Relaxed structures from a DFT study of interstitial O near the interface of monoclinic HfO2(001) on amorphous SiO2

They can include metastable forms and reference structures, such as a clean host or a free molecule. Learned potentials proposed many of the starting structures, and made any amorphous part.

A periodic cell (Hf50O179Si39, charge +2, net moment 2 μB), relaxed in r2SCAN:
268
Lattice="11.4649 0 0 0.1224 11.5557 0 0 0 26.6217" pbc="T T T"
O 10.498 1.822 0.117
O 0.524 4.058 0.061
O 2.912 8.608 0.103
O 7.959 8.814 0.09
O 3.458 11.306 0.073
O 1.181 6.713 0.227
O 6.205 4.122 0.285
O 2.815 2.284 0.498
O 9.662 5.31 0.5
O 0.623 9.302 0.516
O 7.483 0.257 0.597
Hf 5.717 11.394 0.62
O 5.484 6.99 0.772
Hf 3.572 6.759 0.986
Hf 10.027 9.005 0.962
Hf 0.806 2.226 1.209
Hf 7.802 4.487 1.229
Hf 4.759 3.166 1.325
Hf 9.151 0.771 1.39
Hf 2.443 10.092 1.532
Hf 0.151 5.567 1.569
Hf 6.855 7.991 1.653
O 1.224 0.306 1.773
O 8.36 2.691 1.827
O 3.667 4.869 1.767
O 5.889 9.735 1.877
O 10.67 7.349 2.01
O 5.513 1.455 2.333
O 10.171 10.691 2.411
O 0.952 3.772 2.542
O 7.788 6.172 2.452
O 3.333 8.365 2.579
O 8.65 8.675 2.721
O 10.859 1.746 2.753
O 6.345 4.03 2.815
O 1.733 6.271 2.803
O 3.887 10.971 2.775
O 3.582 2.841 3.217
O 10.344 5.101 3.223
O 8.161 0.55 3.268
O 1.282 9.733 3.269
O 5.936 7.595 3.493
Hf 0.265 0 3.641
Hf 7.195 2.302 3.658
Hf 2.679 4.611 3.667
Hf 9.538 6.974 3.694
Hf 4.888 9.362 3.723
Hf 4.025 1.057 3.997
Hf 10.913 3.354 4.14
Hf 6.369 5.7 4.138
Hf 1.818 7.933 4.103
Hf 8.729 10.313 4.079
O 1.987 0.797 4.409
O 4.369 5.412 4.462
O 6.715 10.037 4.465
O 8.912 2.995 4.551
O 11.274 7.549 4.575
O 5.913 1.329 5.029
O 1.357 3.64 5.099
O 8.265 5.936 5.107
O 10.601 10.555 5.053
O 3.694 8.258 5.15
O 4.428 10.732 5.344
O 11.207 1.478 5.368
O 6.658 3.801 5.376
O 2.107 6.089 5.405
O 9.004 8.406 5.382
O 3.653 2.057 5.904
O 10.552 4.436 5.939
O 1.42 8.986 5.912
O 8.346 11.368 5.917
O 6.007 6.627 6.038
Hf 1.659 1.747 6.262
Hf 8.546 4.077 6.322
Hf 3.98 6.398 6.332
Hf 10.915 8.647 6.322
Hf 6.35 10.988 6.261
Hf 9.971 0.428 6.714
Hf 5.378 2.778 6.677
Hf 0.829 5.081 6.748
Hf 3.16 9.674 6.709
Hf 7.743 7.376 6.753
O 2.171 11.452 7.032
O 4.416 4.561 7.1
O 6.805 9.176 7.119
O 9.147 2.317 7.261
O 11.408 6.893 7.272
O 10.941 10.298 7.637
O 6.322 1.093 7.666
O 1.7 3.382 7.705
O 8.632 5.697 7.742
O 4.053 7.993 7.755
O 4.858 10.565 7.921
O 0.164 1.297 8.016
O 7.087 3.653 7.968
O 2.495 5.961 8.026
O 9.409 8.202 8.067
O 8.862 0.09 8.534
O 4.371 2.477 8.536
O 2.056 9.319 8.508
O 11.18 4.715 8.62
O 6.709 7.086 8.655
Hf 7.978 1.899 8.9
Hf 3.417 4.271 8.921
Hf 5.713 8.853 8.926
Hf 1.173 11.117 8.879
Hf 10.331 6.562 9.051
Hf 4.845 0.639 9.232
Hf 0.271 2.92 9.34
Hf 7.19 5.261 9.344
Hf 2.565 7.574 9.428
Hf 9.389 9.826 9.354
O 2.828 0.316 9.604
O 5.189 4.989 9.794
O 7.398 9.537 9.805
O 0.57 7.166 10.026
O 9.702 2.151 10.226
O 2.1 3.25 10.249
O 11.233 10.284 10.185
O 6.703 0.887 10.278
O 9.052 5.44 10.322
O 4.458 7.813 10.371
O 7.442 3.399 10.495
O 5.136 10.305 10.548
O 0.639 1.127 10.626
O 2.916 5.649 10.582
O 9.777 8.041 10.856
O 4.489 1.658 11.039
O 2.119 8.921 11.09
O 8.943 10.93 11.147
O 11.305 3.921 11.211
Hf 2.554 1.329 11.39
Hf 10.411 0.405 11.495
Hf 9.283 3.842 11.545
Hf 4.839 6.015 11.536
O 6.839 6.251 11.508
Hf 7.018 10.519 11.656
Hf 6.288 2.28 11.809
Hf 0.233 8.336 11.758
Hf 3.808 9.607 11.926
Hf 1.61 4.654 11.963
O 5.197 4.002 12.393
O 2.754 11.22 12.361
O 1.567 6.835 12.5
Hf 8.438 7.181 12.504
O 7.506 8.889 12.54
O 11.327 10.471 12.632
O 2.668 2.982 12.765
O 7.271 0.685 12.919
O 7.927 3.017 12.983
O 4.015 7.798 12.972
O 9.439 5.124 13.061
O 5.288 10.718 13.114
O 9.85 1.351 13.193
O 3.436 5.369 13.179
O 10.586 7.245 13.288
O 4.998 1.891 13.54
Si 4.1 3.395 13.485
Si 2.82 6.839 13.541
O 0.527 4.841 13.601
Si 8.353 1.633 13.757
Si 10.687 5.697 13.97
O 1.207 9.056 14.009
Si 4.943 0.351 14.208
Si 0.239 10.398 14.184
O 8.049 6.938 14.437
O 3.481 0.359 14.843
O 3.949 3.673 15.027
O 10.366 10.079 15.004
O 1.097 11.485 14.999
O 2.453 7.108 15.094
O 8.073 1.697 15.347
O 5.964 0.283 15.438
Si 1.746 8.505 15.487
O 10.537 5.475 15.563
O 11.035 2.429 15.846
Si 2.512 11.258 15.796
O 0.723 2.777 15.887
Si 8.066 7.189 16.025
O 2.77 9.653 15.962
Si 6.758 1.396 16.312
O 9.159 8.321 16.435
O 0.426 8.476 16.389
Si 10.437 9.252 16.41
O 5.877 2.747 16.539
Si 4.474 3.584 16.548
O 6.614 7.657 16.501
O 4.599 5.127 16.983
O 8.507 5.929 16.971
Si 10.056 5.486 17.133
O 2.436 0.361 17.232
O 3.315 2.865 17.401
O 4.326 7.74 17.593
O 10.458 10.293 17.612
O 7.094 0.736 17.737
Si 5.859 8.294 17.771
O 6.194 9.874 17.771
O 2.277 6.069 17.948
O 11.07 6.53 17.862
Si 3.888 6.206 17.97
O 10.126 4.189 18.136
Si 2.733 1.605 18.221
Si 6.965 10.979 18.691
Si 0.919 6.329 18.805
O 1.316 1.914 18.901
O 6.36 7.755 19.22
O 8.429 10.557 19.25
Si 10.046 10.552 19.156
O 3.865 1.204 19.27
O 4.52 5.869 19.419
O 10.636 0.375 19.573
Si 10.633 4.224 19.72
O 0.565 5.06 19.745
O 1.173 7.662 19.653
O 5.983 11.225 19.947
Si 0.266 1.459 20.054
Si 5.846 6.504 20.103
O 10.657 9.368 20.073
O 7.069 5.468 20.231
O 10.876 2.779 20.372
Si 4.72 0.661 20.522
O 1.76 10.059 20.488
Si 0.652 8.865 20.569
O 9.552 4.933 20.684
O 5.558 1.864 21.183
O 1.126 0.915 21.324
Si 8.114 5.013 21.384
O 3.762 11.513 21.525
O 5.36 6.911 21.597
Si 2.174 11.159 21.623
O 7.587 3.561 21.945
O 5.084 4.264 21.993
O 0.539 8.393 22.112
Si 6.075 2.999 22.191
Si 4.956 5.745 22.642
O 8.165 6.142 22.573
O 1.761 10.513 23.07
O 3.476 5.873 23.209
Si 0.771 9.258 23.453
O 5.95 2.339 23.682
O 5.963 5.817 23.909
Si 7.377 6.568 23.937
O 10.816 9.765 24.009
O 7.134 8.138 24.22
O 10.14 0.665 24.329
O 11.161 2.979 24.428
O 1.745 4.513 24.395
O 8.305 10.382 24.492
O 3.493 1.394 24.552
Si 3.218 5.099 24.61
O 1.368 8.319 24.618
O 10.79 5.53 24.748
Si 4.806 2.358 24.805
Si 9.828 10.734 24.811
O 4.205 3.844 24.92
Si 0.331 4.322 25.064
Si 11.077 1.597 25.206
O 8.202 6 25.22
Si 7.295 9.372 25.262
O 1.122 1.085 25.686
Si 9.719 6.216 25.738
O 5.964 10.161 25.695
O 3.431 6.105 25.799
Si 2.761 1.077 25.959
O 10.164 7.724 26.005
Si 1.408 8.186 26.212
O 5.255 1.784 26.283
O 9.987 10.755 26.437

A periodic cell (Hf50O179Si39, charge +1, net moment 1 μB), relaxed in r2SCAN:
268
Lattice="11.4649 0 0 0.1224 11.5557 0 0 0 26.6217" pbc="T T T"
O 0.519 4.086 0.045
O 10.485 1.842 0.093
O 2.88 8.651 0.086
O 7.936 8.852 0.108
O 3.441 11.329 0.084
O 1.176 6.735 0.214
O 6.142 4.172 0.303
O 2.773 2.304 0.508
O 9.64 5.307 0.528
O 0.586 9.315 0.508
O 7.446 0.272 0.611
O 5.469 7.025 0.733
Hf 5.674 11.415 0.676
Hf 3.56 6.793 0.93
Hf 9.994 9.026 0.968
Hf 0.773 2.244 1.208
Hf 7.755 4.504 1.233
Hf 9.119 0.797 1.388
Hf 4.717 3.203 1.381
Hf 2.403 10.108 1.538
Hf 0.126 5.589 1.575
Hf 6.825 8.002 1.668
O 1.182 0.321 1.766
O 8.307 2.702 1.813
O 3.607 4.918 1.751
O 5.856 9.741 1.89
O 10.63 7.364 2.003
O 5.469 1.461 2.37
O 10.126 10.703 2.396
O 0.908 3.782 2.536
O 7.745 6.178 2.459
O 3.287 8.363 2.561
O 10.808 1.759 2.732
O 8.613 8.681 2.722
O 6.294 4.035 2.825
O 1.659 6.28 2.832
O 3.853 10.978 2.773
O 3.536 2.866 3.225
O 10.311 5.12 3.225
O 8.129 0.565 3.27
O 1.242 9.746 3.266
O 5.88 7.588 3.485
Hf 0.21 0.014 3.639
Hf 7.141 2.303 3.677
Hf 2.617 4.633 3.687
Hf 9.493 6.98 3.702
Hf 4.836 9.362 3.735
Hf 3.974 1.068 4.016
Hf 10.855 3.364 4.141
Hf 1.77 7.945 4.114
Hf 8.669 10.318 4.084
Hf 6.317 5.702 4.161
O 1.935 0.804 4.399
O 8.854 3.025 4.529
O 4.319 5.402 4.477
O 6.657 10.034 4.463
O 11.225 7.561 4.569
O 5.862 1.328 5.038
O 10.545 10.561 5.04
O 1.302 3.648 5.094
O 8.216 5.939 5.114
O 3.647 8.258 5.153
O 11.146 1.48 5.329
O 4.375 10.735 5.345
O 6.601 3.797 5.392
O 2.061 6.09 5.42
O 8.948 8.401 5.376
O 3.594 2.065 5.901
O 10.494 4.414 5.947
O 1.364 8.988 5.913
O 8.279 11.346 5.912
O 5.953 6.619 6.046
Hf 1.591 1.754 6.263
Hf 8.482 4.069 6.343
Hf 10.854 8.635 6.33
Hf 6.285 10.979 6.284
Hf 3.928 6.373 6.364
Hf 9.908 0.431 6.698
Hf 5.318 2.764 6.706
Hf 3.112 9.661 6.724
Hf 0.768 5.081 6.767
Hf 7.695 7.365 6.772
O 2.144 11.457 7.025
O 4.368 4.552 7.139
O 6.733 9.152 7.115
O 9.027 2.281 7.201
O 11.325 6.878 7.253
O 10.879 10.295 7.629
O 6.227 1.07 7.665
O 1.643 3.378 7.704
O 8.57 5.678 7.763
O 4.003 7.972 7.765
O 0.104 1.306 7.932
O 4.787 10.537 7.932
O 7.022 3.637 8
O 2.439 5.937 8.049
O 9.347 8.206 8.04
O 8.8 0.075 8.508
O 4.276 2.446 8.537
O 1.995 9.301 8.497
O 11.114 4.713 8.611
O 6.656 7.052 8.68
Hf 1.104 11.122 8.841
Hf 7.914 1.875 8.912
Hf 5.67 8.829 8.94
Hf 3.329 4.231 8.964
Hf 10.217 6.528 9.054
Hf 4.714 0.613 9.27
Hf 0.172 2.917 9.343
Hf 9.36 9.838 9.347
Hf 7.097 5.226 9.415
Hf 2.505 7.567 9.436
O 2.727 0.243 9.66
O 7.383 9.532 9.768
O 5.095 4.913 9.862
O 9.668 2.232 10.048
O 0.518 7.113 9.958
O 11.226 10.216 10.188
O 6.586 0.859 10.264
O 2.014 3.215 10.281
O 8.964 5.381 10.377
O 4.41 7.767 10.389
O 0.53 1.062 10.465
O 7.358 3.312 10.528
O 5.135 10.253 10.534
O 2.827 5.632 10.643
O 9.692 7.947 10.748
O 4.313 1.643 11.06
O 2.08 8.875 11.1
O 8.94 10.963 11.144
O 11.238 3.886 11.238
Hf 2.342 1.218 11.507
O 6.717 6.153 11.524
Hf 10.523 0.294 11.603
Hf 9.199 3.674 11.602
Hf 4.707 5.942 11.631
Hf 7.032 10.482 11.633
Hf 0.119 8.251 11.671
Hf 6.119 2.234 11.788
Hf 3.838 9.48 11.897
Hf 1.544 4.607 12.01
Hf 8.384 7.064 12.416
O 7.516 8.802 12.438
O 2.985 11.149 12.352
O 4.989 3.902 12.471
O 1.455 6.929 12.589
O 11.004 10.007 12.667
O 9.607 1.727 12.844
O 2.52 2.906 12.828
O 7.188 0.705 12.882
O 0.581 0.583 13.05
O 4.001 7.724 13.001
O 7.574 3.123 13.065
O 9.363 4.996 13.084
O 5.391 10.542 13.134
O 10.485 7.148 13.201
O 3.267 5.4 13.276
Si 3.97 3.164 13.537
O 4.787 1.668 13.574
O 0.472 4.826 13.634
Si 2.714 6.896 13.606
Si 8.199 1.752 13.675
Si 10.595 5.635 13.95
Si 0.392 10.769 13.851
Si 4.954 0.13 14.241
O 1.586 9.712 14.195
O 8.037 6.892 14.378
O 3.726 11.327 15.033
O 3.845 3.524 15.064
O 2.34 7.399 15.107
O 10.777 10.892 15.051
O 8.141 1.673 15.288
O 6.033 0.266 15.424
O 10.426 5.417 15.545
Si 1.627 8.787 15.556
O 8.974 9.016 15.597
Si 8.187 7.597 15.808
O 1.446 0.616 15.911
O 0.098 8.617 16.012
Si 10.339 9.702 16.076
Si 6.83 1.397 16.259
O 5.971 2.774 16.431
O 6.726 7.838 16.425
Si 2.889 11.214 16.384
Si 4.58 3.62 16.491
O 2.453 9.675 16.638
O 4.742 5.203 16.75
O 0.535 0.561 16.911
O 8.959 6.801 17.018
Si 10.238 5.817 17.106
O 3.532 3 17.542
O 10.183 10.303 17.537
O 0.105 6.579 17.616
O 3.422 0.35 17.668
O 7.16 0.797 17.718
O 4.545 7.748 17.683
Si 6.072 8.323 17.807
Si 4.178 6.177 17.927
O 6.35 9.905 17.878
O 2.596 6.017 18.105
O 10.035 4.633 18.233
Si 3.129 1.754 18.468
Si 7.031 11.094 18.744
Si 1.188 6.381 18.793
O 1.573 1.815 18.852
Si 10.07 10.616 19.11
O 4.964 5.662 19.241
O 6.648 7.69 19.195
O 10.785 0.394 19.448
O 8.475 10.749 19.412
O 1.338 7.742 19.63
O 4.082 1.802 19.747
Si 10.719 4.381 19.72
O 0.666 5.181 19.741
Si 0.398 1.493 19.93
O 10.754 9.409 19.948
O 5.936 11.362 19.896
O 11.004 2.841 20.075
Si 6.134 6.419 20.055
O 7.373 5.437 20.324
Si 0.74 8.937 20.512
O 1.831 10.149 20.48
Si 4.86 0.795 20.738
O 9.8 4.913 20.941
O 1.163 1.001 21.291
O 5.456 6.806 21.484
O 3.683 0.025 21.58
O 5.91 1.676 21.577
Si 8.329 5.032 21.566
Si 2.206 11.245 21.632
O 5.239 4.169 21.987
O 0.563 8.478 22.058
O 7.778 3.607 22.174
Si 6.284 2.999 22.404
Si 5.031 5.676 22.563
O 8.279 6.213 22.699
O 3.534 5.8 23.091
O 1.741 10.591 23.062
Si 0.755 9.321 23.424
O 6.085 2.504 23.943
O 5.988 5.816 23.863
Si 7.371 6.606 24.001
O 10.783 9.804 23.963
O 10.123 0.696 24.319
O 7.083 8.167 24.265
O 11.218 2.989 24.404
O 1.696 4.679 24.36
O 8.277 10.405 24.491
O 3.541 1.435 24.584
Si 3.207 5.173 24.556
O 1.333 8.374 24.597
O 10.695 5.506 24.75
Si 9.804 10.762 24.797
Si 4.812 2.441 24.912
O 4.127 3.893 24.956
Si 0.315 4.36 25.055
Si 11.082 1.613 25.191
O 8.128 6.03 25.323
Si 7.263 9.418 25.292
O 1.121 1.079 25.659
O 3.443 6.236 25.692
O 5.934 10.208 25.717
Si 9.675 6.22 25.774
Si 2.755 1.1 25.967
O 10.135 7.728 26.005
Si 1.379 8.214 26.195
O 5.21 1.835 26.384
O 9.967 10.772 26.419

A periodic cell (Hf50O179Si39, charge +1, net moment 1 μB), relaxed in r2SCAN:
268
Lattice="11.4649 0 0 0.1224 11.5557 0 0 0 26.6217" pbc="T T T"
O 0.516 4.082 0.038
O 10.48 1.839 0.084
O 2.874 8.647 0.075
O 7.933 8.851 0.107
O 3.436 11.323 0.079
O 1.173 6.728 0.21
O 6.13 4.169 0.298
O 2.765 2.298 0.502
O 9.64 5.301 0.531
O 0.582 9.309 0.497
O 7.441 0.268 0.606
O 5.466 7.023 0.726
Hf 5.67 11.411 0.672
Hf 3.557 6.79 0.921
Hf 9.989 9.024 0.964
Hf 0.767 2.241 1.201
Hf 7.744 4.503 1.225
Hf 9.113 0.798 1.382
Hf 4.708 3.2 1.381
Hf 2.395 10.104 1.53
Hf 0.121 5.585 1.572
O 3.599 4.917 1.746
Hf 6.82 7.998 1.665
O 1.174 0.317 1.757
O 8.297 2.701 1.804
O 5.85 9.738 1.885
O 10.624 7.363 1.999
O 5.462 1.457 2.368
O 10.117 10.702 2.387
O 0.901 3.779 2.53
O 7.738 6.175 2.454
O 3.28 8.36 2.553
O 10.799 1.758 2.722
O 8.607 8.679 2.72
O 6.286 4.033 2.819
O 1.651 6.277 2.83
O 3.845 10.975 2.769
O 3.529 2.864 3.221
O 10.307 5.12 3.224
O 8.124 0.565 3.267
O 1.233 9.743 3.257
O 5.873 7.586 3.48
Hf 0.201 0.012 3.63
Hf 7.133 2.301 3.673
Hf 2.609 4.631 3.683
Hf 9.486 6.978 3.699
Hf 4.828 9.36 3.73
Hf 3.966 1.065 4.013
Hf 10.845 3.362 4.134
Hf 1.761 7.944 4.107
Hf 8.659 10.316 4.08
Hf 6.309 5.699 4.158
O 1.926 0.802 4.391
O 8.844 3.029 4.521
O 4.311 5.4 4.473
O 6.648 10.032 4.46
O 11.218 7.561 4.565
O 5.854 1.327 5.035
O 10.535 10.561 5.031
O 1.292 3.648 5.087
O 8.208 5.939 5.11
O 3.638 8.257 5.147
O 11.134 1.478 5.314
O 4.367 10.734 5.34
O 6.591 3.796 5.388
O 2.053 6.09 5.416
O 8.941 8.399 5.375
O 3.584 2.066 5.894
O 10.486 4.409 5.946
O 1.356 8.991 5.904
O 8.268 11.34 5.911
O 5.945 6.617 6.043
Hf 1.578 1.756 6.253
Hf 8.472 4.07 6.338
Hf 10.847 8.636 6.325
Hf 6.275 10.977 6.283
Hf 3.919 6.372 6.362
Hf 9.897 0.433 6.689
Hf 5.307 2.762 6.703
Hf 3.104 9.66 6.718
Hf 0.758 5.084 6.762
Hf 7.686 7.363 6.771
O 2.138 11.458 7.017
O 4.359 4.552 7.137
O 6.724 9.151 7.115
O 9.007 2.276 7.188
O 11.315 6.881 7.249
O 10.867 10.297 7.618
O 6.215 1.069 7.661
O 1.633 3.381 7.696
O 8.56 5.677 7.761
O 3.994 7.972 7.76
O 0.092 1.312 7.902
O 4.777 10.535 7.931
O 7.011 3.639 7.999
O 2.429 5.939 8.045
O 9.337 8.203 8.043
O 8.797 0.078 8.515
O 4.263 2.445 8.532
O 1.982 9.299 8.485
O 11.109 4.722 8.608
O 6.645 7.051 8.679
Hf 1.09 11.121 8.82
Hf 7.901 1.879 8.908
Hf 5.654 8.826 8.939
Hf 3.318 4.232 8.96
Hf 10.213 6.53 9.058
Hf 4.703 0.614 9.27
Hf 0.156 2.917 9.328
Hf 9.336 9.833 9.343
Hf 7.09 5.226 9.415
Hf 2.489 7.57 9.435
O 2.719 0.23 9.656
O 7.364 9.53 9.769
O 5.086 4.913 9.863
O 9.652 2.258 10.023
O 0.504 7.132 9.956
O 11.209 10.198 10.175
O 6.579 0.859 10.26
O 2 3.209 10.272
O 0.508 1.05 10.404
O 8.958 5.381 10.374
O 4.399 7.764 10.385
O 7.345 3.315 10.53
O 5.123 10.256 10.537
O 2.814 5.629 10.635
O 9.675 7.955 10.766
O 4.304 1.646 11.058
O 2.074 8.894 11.089
O 11.229 3.879 11.236
O 8.931 10.926 11.163
Hf 2.312 1.224 11.484
O 6.71 6.155 11.534
Hf 10.526 0.265 11.574
Hf 9.192 3.675 11.604
Hf 4.7 5.946 11.627
Hf 7.014 10.477 11.639
Hf 0.108 8.289 11.678
Hf 6.108 2.234 11.786
Hf 3.821 9.495 11.897
Hf 1.533 4.609 12.002
Hf 8.383 7.075 12.423
O 7.483 8.797 12.449
O 2.989 11.173 12.365
O 4.984 3.902 12.479
O 1.445 6.948 12.569
O 11.133 10.068 12.685
O 9.598 1.704 12.822
O 2.512 2.912 12.817
O 0.603 0.663 12.921
O 7.168 0.697 12.874
O 3.988 7.737 12.998
O 7.578 3.112 13.065
O 9.356 5.015 13.082
O 10.486 7.171 13.207
O 5.359 10.531 13.157
O 3.254 5.41 13.266
Si 3.958 3.16 13.534
O 4.771 1.663 13.581
O 0.465 4.844 13.625
Si 2.698 6.907 13.589
Si 8.197 1.731 13.659
Si 10.59 5.655 13.949
Si 0.49 10.92 13.896
Si 4.921 0.128 14.251
O 1.634 9.801 14.263
O 8.092 6.943 14.404
O 10.719 10.927 14.981
O 3.825 3.52 15.062
O 2.305 7.406 15.086
O 3.695 11.376 15.092
O 0.95 0.834 15.235
O 8.14 1.639 15.274
O 6.021 0.239 15.419
O 10.437 5.43 15.548
Si 1.635 8.803 15.56
O 8.96 9.078 15.704
Si 8.219 7.624 15.845
O 0.101 8.679 16.014
Si 10.352 9.776 16.072
Si 6.829 1.368 16.243
O 1.486 0.611 16.426
O 5.97 2.745 16.407
Si 4.571 3.575 16.486
O 6.746 7.81 16.453
Si 2.981 11.13 16.493
O 2.523 9.595 16.679
O 4.743 5.15 16.774
O 9.006 6.827 17.044
Si 10.279 5.835 17.112
O 3.536 2.904 17.52
O 10.327 10.467 17.508
O 0.16 6.59 17.6
O 7.161 0.775 17.704
O 4.564 7.707 17.698
O 3.545 0.246 17.77
Si 6.083 8.298 17.827
Si 4.204 6.137 17.948
O 6.331 9.886 17.889
O 2.625 5.977 18.139
O 10.081 4.656 18.248
Si 3.179 1.684 18.501
Si 7.044 11.073 18.732
Si 1.224 6.405 18.799
O 1.622 1.683 18.88
Si 10.112 10.646 19.095
O 6.666 7.68 19.218
O 5.006 5.629 19.254
O 8.506 10.71 19.351
O 10.781 0.42 19.538
O 1.402 7.784 19.603
Si 10.758 4.405 19.74
O 4.136 1.809 19.773
O 0.675 5.251 19.783
O 10.794 9.408 19.89
O 5.984 11.356 19.915
Si 0.443 1.489 19.978
O 11.106 2.873 20.07
Si 6.161 6.402 20.073
O 7.406 5.428 20.345
Si 0.772 8.96 20.492
O 1.847 10.186 20.482
Si 4.905 0.786 20.759
O 9.822 4.889 20.968
O 1.196 1.019 21.353
O 5.472 6.789 21.494
O 3.718 0.019 21.592
O 5.955 1.657 21.607
Si 8.353 5.021 21.592
Si 2.239 11.253 21.658
O 5.258 4.151 21.991
O 0.575 8.493 22.033
O 7.8 3.6 22.204
Si 6.307 2.99 22.426
Si 5.04 5.656 22.568
O 8.293 6.205 22.722
O 3.539 5.782 23.082
O 1.775 10.573 23.075
Si 0.765 9.314 23.415
O 5.991 5.798 23.87
O 10.794 9.808 23.948
O 6.091 2.506 23.965
Si 7.369 6.596 24.015
O 10.117 0.692 24.31
O 7.076 8.156 24.27
O 11.22 2.983 24.395
O 1.685 4.689 24.351
O 8.281 10.389 24.479
O 3.541 1.427 24.581
Si 3.2 5.168 24.55
O 1.325 8.354 24.585
O 10.68 5.496 24.747
Si 9.807 10.755 24.787
Si 4.807 2.437 24.917
O 4.113 3.884 24.955
Si 0.309 4.357 25.049
Si 11.079 1.608 25.183
O 8.117 6.024 25.344
Si 7.262 9.414 25.289
O 1.117 1.071 25.648
O 3.441 6.235 25.683
O 5.935 10.209 25.71
Si 9.671 6.214 25.779
Si 2.749 1.093 25.962
O 10.13 7.723 26
Si 1.374 8.206 26.186
O 5.202 1.83 26.389
O 9.966 10.767 26.409
